DFT results

According to LDA, tetragonal (P42/nmc) ZrO2 with Zn on 3.12% of the cation sites and compensating vacancies on 1.56% of the O sites (stress-free, one quasi-random Zr31ZnO63 cell) (remark: not checked against measurements) has a calculated band gap (counting any defect levels) of 3.88 eV.

At the r2SCAN with HSE06 band edges level, Ti on Ga's site in zinc-blende GaAs (F-43m) (remark: this method missed its lab check) shows a highest stable charge of 1 e and a lowest stable charge of -1 e.

According to B2GP-PLYP-D3(BJ)//ωB97X-D3(BJ), dissociative ionization of gaseous Hf(NCO) to Hf + NCO⁺ + 2 e⁻ by electron impact (remark: not checked against measurements; an atom's spin-orbit lowering may be too small) has a thermochemical threshold energy at 0 K of 17.13 eV.

According to r2SCAN, layer-ordered wurtzite AlN with Sc on 25% of cation sites, filling one basal plane after the next adjacent one (fully relaxed Al36Sc12N48 supercell, single-domain) has a piezoelectric constant d33 of 6.3 pm/V, a piezoelectric constant d31 of -2.6 pm/V, a piezoelectric constant d15 of -6.4 pm/V and a piezoelectric constant d33,f of a clamped film (along c) of 4.33 pm/V.

At the ωB97M-V//ωB97X-D3(BJ) level, the gas-phase dissociation InMe2F⁺ → InMeF⁺ + CH3 (remark: not checked against measurements) shows a dissociation energy at 0 K of 0.75 eV.

At the r2SCAN on PBEsol geometries level, B randomly substituted for Si in WSi2 (tungsten disilicide) (I4/mmm) (c = 3.2/100 per lattice site, or 5% relative to Si sites only) shows a density of states at the Fermi level of 0.16 states/(eV atom).

According to rev-vdW-DF2//r2SCAN+rVV10, the ligand transfer F* + SiCl2(CH3)2 → Cl* + SiFCl(CH3)2, which hands Cl to a top Zr atom (originally bonded to 5 F and 3 O) on fluorinated monoclinic ZrO2(-111), with 18.0 F per nm² (1.33 nm² cell) (remark: r2SCAN+rVV10 missed its lab check on barriers; the product has a lower form; the starting site has a lower form; the surface is metastable, as it has a lower form) has an overall barrier (largest rise from any state to a later one, desorption included) of 1.22 eV.

According to PBEsol on r2SCAN geometries, migration of the Zr vacancy in Zr (zirconium) (P6_3/mmc) (diffusion of the material's own atoms) (remark: not checked against measurements) has a migration barrier (within the (001) plane) of 0.49 eV and a upper bound on the migration barrier (in all three dimensions) of 0.60 eV.

According to ωB97M-V//ωB97X-D3(BJ), the gas-phase ion-pair formation e⁻ + GeMe3I → GeMe3⁺ + I⁻ + e⁻ (remark: not checked against measurements) has a thermochemical threshold energy at 0 K of 6.43 eV.

At the r2SCAN+rVV10 level, the reaction Sn(hfac)* + 3 F* → Sn vacancy + SnF3(hfac)(g) at a top Sn atom (originally bonded to 6 F) on SnF4(001) slab (lateral cell area of 1.65 nm²) (remark: not checked against measurements) shows a desorption energy of the etch product of 4.38 eV.

At the RPBE//rev-vdW-DF2 level, Zr(N(CH3)2)3 adsorbed on Si-terminated ZrSi2(021) (axes c < a < b) (remark: the same calculation in rev-vdW-DF2 missed its lab check) shows a formation energy (against Zr(s), CH4(g), NH3(g) and H2(g)) of 5.27 eV.

At the HSE06 on r2SCAN geometries level, an O atom (of a hydroxyl; neighbours Ga at 1.94 Å (which has 4 O), In at 2.15 Å (5 O); H at 0.970 Å; 0.97 Å from the defect) at interstitial H (charge -1; as a hydroxyl; nearest metals Ga at 2.4 Å, In at 2.6 Å, Ga at 2.9 Å, Ga at 3.0 Å and Ga at 3.1 Å) in amorphous In-Ga-O with In:Ga = 1:1 (remark: such values missed their lab check; a learned potential made the glass; metals trap two of the electrons, and in HSE06 such forms are almost never as stable as charge +1; includes a lasting rearrangement of the glass) shows a quadrupole coupling C_Q of ¹⁷O of -6.76 MHz and a field-gradient asymmetry η of 0.71.

According to r2SCAN, a Zn atom (bonded to 5 O; 3.91 Å from the defect) at interstitial H (charge -1; as H on metal; nearest metals Ga at 1.7 Å, Zn at 1.8 Å, Zn at 2.6 Å, In at 3.0 Å and Ga at 3.1 Å) in amorphous InGaZnO4 generated with a cooling rate of 270 K/ps (remark: such values missed their lab check; a learned potential made the glass; usually not the lowest form at this charge) has a quadrupole coupling C_Q of ⁶⁷Zn of 25.5 MHz and a field-gradient asymmetry η of 0.52.

According to HSE06 ΔSCF on r2SCAN+rVV10 geometries, a surface Hf atom (bonded to 6 O, and to N of the adsorbate; 3.2 Å below the adsorbate-free surface's top heavy atom) beside intact adsorbed trimethyl(pyrrolidino)silane on amorphous HfO2 surface with OH at an areal density of 6.7 nm⁻² (0.84 nm⁻² coverage) (remark: its lab check passed, but had no case like this; one small patch, and a learned potential made the glass; less sure for a transition metal in a compound) has a core-level Hf 4f7/2 binding-energy shift (relative to the substrate's own line) of 0.32 eV.

According to r2SCAN, a defect pair of a vanadium-for-Si substitution and the F interstitial in 4H-silicon carbide (P6_3mc) (4H polytype, charge +2, Cs symmetry, atom: the defect's F, with 1 C and 1 V as neighbours) has a single-atom (Einstein) wavenumber (stiffest axis, with all other atoms held) of 758 cm-1, a single-atom (Einstein) wavenumber (middle axis, with all other atoms held) of 194 cm-1 and a single-atom (Einstein) wavenumber (softest axis, with all other atoms held) of 164 cm-1.

According to r2SCAN, Cu substituting for Ru at the metastable form of the coincidence interface of RuAl(110) with O-terminated α-quartz SiO2(0001) (substituting on the most open Ru site, one solute atom per 1.26 nm², matched at 10:6 surface cells, rotated by 0°, SiO2 strained by 1.1% and -1%) (remark: not checked against measurements; an idealized interface, with no sites tried inside the SiO2; the partner has distorted; the clean interface may be only metastable; the host has moments that may be an artifact; the interface was relaxed in a higher electronic state) has a segregation energy from a substitutional site in bulk RuAl (negative if bound) of -0.88 eV.

At the CCSD(T)//ωB97X-D3(BJ) level, the vapor-phase elimination of atomic O from Re(O)H to give ReH (remark: not checked against measurements; some of this molecule's thresholds have a large triples correction; includes a large, rough spin-orbit shift; a ground state's spin is unsure) shows a bond dissociation energy at 0 K of 6.34 eV.

According to r2SCAN+rVV10, rutile TiO2 ((110) film clamped to the lattice of MoO2, space group Imma, the ideal rutile cell's axes a ≤ b) (remark: not checked against measurements) has a lattice constant a of 4.744 Å, a lattice constant b of 4.744 Å, a lattice constant c of 2.781 Å, a volume per formula unit of 31.26 Å³ and a largest deviation of a cell angle from 90° of 2.5 degrees.

At the r2SCAN+rVV10 with HSE06 band edges level, a S-for-Sb substitution (S_Sb) in zinc-blende aluminum antimonide (remark: this method missed its lab check) shows a highest stable charge of 1 e and a lowest stable charge of 0.00 e.

According to LDA + Kubo-Greenwood on PBEsol geometries, the amorphous phase of Mo80N20 (quenched from the melt, no thermal motion) (remark: the same calculation in r2SCAN missed its lab check on glasses; a learned potential made the glass) has a residual resistivity of 119 μΩ cm.

According to scalar-relativistic LDA, the isolated neutral Cd–Os diatomic system (lowest state identified, atoms colliding head-on, vs. initial relative kinetic energy) (remark: not checked against measurements; lacks spin-orbit coupling, which matters here) has a distance of closest approach (at 1 eV) of 2.079 Å, a distance of closest approach (at 3 eV) of 1.951 Å, a distance of closest approach (at 10 eV) of 1.745 Å, a distance of closest approach (at 30 eV) of 1.502 Å and a distance of closest approach (at 100 eV) of 1.223 Å.

According to rev-vdW-DF2//r2SCAN+rVV10, the reaction GaBr2* + F* + HBr(g) → GaBr3* + HF(g) at a top Ga atom (originally bonded to 3 F and 2 O) on fluorinated β-Ga2O3(010) with 11.6 F/nm² (lateral cell area of 1.37 nm²) (remark: not checked against measurements; a state may be metastable; the surface is metastable, as it has a lower form) has a reaction energy of the ligand's uptake of 0.08 eV.

According to r2SCAN+rVV10 on rev-vdW-DF2 geometries, an ordered monolayer of the thiol C7H8S (R-SH → RS* + ½ H2, R = benzyl) on clean gold (111) surface (3.92 molecules/nm², 2 per cell) (remark: not checked against measurements; without the metal adatoms that real thiolates bind; without the herringbone reconstruction) has a reaction energy per molecule (from the uncoated surface and the gas, negative if favourable) of -1.04 eV.

At the HSE06 ΔSCF level, a Hf atom (bonded to 5 O at 1.99 to 2.25 Å; 2.0 Å from the defect's centre; 2.7 Å into the amorphous HfO2 from the interface) at an O vacancy (charge 0; 4.2 Å into the amorphous HfO2 from the interface) in a stack of HfO2/Si(001) (remark: atoms' shifts narrowly missed their lab check; one small model of the interface; the frozen core made Hf's shifts 21% too large in test molecules) shows a core-level Hf 4f binding-energy shift (relative to the mean line inside the amorphous HfO2 without the defect) of -0.62 eV.

At the ωB97M-V//ωB97X-D3(BJ) level, the gas-phase dissociation IrCp(NH3) → Ir(NH3) + Cp (remark: not checked against measurements) shows a bond dissociation energy at 0 K of 3.49 eV.

At the r2SCAN level, an O atom (of a hydroxyl; neighbours Zn at 1.99 Å (which has 4 O), In at 2.17 Å (5 O), In at 2.59 Å (6 O); H at 1.010 Å; 1.01 Å from the defect) at interstitial H (charge +1; as a hydroxyl; nearest metals Zn at 2.4 Å, In at 2.6 Å, In at 2.7 Å, Zn at 2.8 Å and Ga at 2.9 Å) in amorphous indium gallium zinc oxide with an atomic ratio of In:Ga:Zn = 2:2:1 (remark: not checked against measurements; a learned potential made the glass; without the cell's charged background, about 0.2 eV higher per unit of positive charge; with the core hole its sign may differ) shows an initial-state O 1s binding-energy shift (relative to its element's mean in the defect-free film) of 0.44 eV and an initial-state O 1s binding-energy shift (relative to the same atom without the defect) of 1.16 eV.

At the ωB97M-V/SMD//B3LYP-D4 with no outer waters level, the aqueous equilibrium [Sn(H2O)5]²⁺ + CH2N5⁻ ⇌ [Sn(CH3N5)(OH)(H2O)2]⁺ + 2 H2O (ligand, in any protonation state: 5-aminotetrazolate) (remark: this method missed its lab check; the method's mean absolute error on like measurements is 8.1 log units) shows a log10 of the binding constant at 25 °C of 10.9 and a standard Gibbs energy of reaction at 25 °C of -62.1 kJ/mol.

According to r2SCAN, O at the Cu/TaN coincidence phase boundary, (111) plane of Cu against the Ta-terminated (0001) plane of WC-type TaN (1 solute per 0.66 nm², 4:3 surface unit cell match, twist angle 30°, TaN strain -0.6% and -0.6%) (remark: this method missed its lab check; an idealized interface, with no sites tried inside the TaN; the host has moments that may be an artifact; the conductor would break within itself first) has a Rice-Wang change in the work of separation per solute atom (negative if embrittling) (solute on the Cu fracture surface) of 0.92 eV and a change in the work of separation per area (solute on the Cu fracture surface) of 0.22 J/m².

According to r2SCAN+rVV10, the reaction B-O + H2O → B-OH + H-O of one molecule with one B-O bond in borophosphosilicate glass with three B and two P to 14 Si (modelled as Si28B6P4O75) (at one 1.37 Å bond picked as typical, with the attacked B bonded to 3 O, and the leaving O to 1 B and 1 Si at an angle of 138° to the bond) (remark: barely checked against measurements; the glass is a bond-switching model; probably about 0.2 eV too low, to judge by coupled cluster on molecules) has a transition-state energy (relative to the free gas and the empty glass) of 0.76 eV and an activation barrier (from the molecule's lowest state beside the bond) of 1.35 eV.

According to ωB97M-V/SMD//B3LYP-D4 with 12 explicit outer waters plus a DLPNO-CCSD(T) correction found without them, the formation of neutral [Ru(OH)2(H2O)4] and H⁺ from the [Ru(OH)(H2O)5]⁺ cation in water (remark: the same calculation in ωB97M-V/SMD missed its lab check; the method's mean absolute error on like measurements is 1.9 log units) has a pKa at 25 °C of 10.8.

At the rev-vdW-DF2 level, a MoS2/CuInP2Se6 heterostructure (monolayer on polar monolayer) (cells: 2×2 on 1×1, strained to fit: polar layer, polar-layer dipole: away from MoS2, contact side: Cu-free) (remark: not checked against measurements) shows a valence band maximum relative to the vacuum above of -5.852 eV and a conduction band minimum relative to the vacuum above of -4.827 eV.

According to r2SCAN + defect scattering theory, interstitial C in Al2Sc (Fd-3m) (remark: not checked against measurements) has a residual resistivity in the dilute limit of 21.7 μΩ cm per at.%.